First-principles data

formula	space group	method	remark	mixing enthalpy with respect to P3̄m1 Hf₃Pt₂ and P3̄m1 In₃Pt₂ [meV per atom]
monoclinic HfIn₂Pt₂	C2/m	vdW-DF2	doubtful: it includes the strain energy of another functional's geometry	-63.97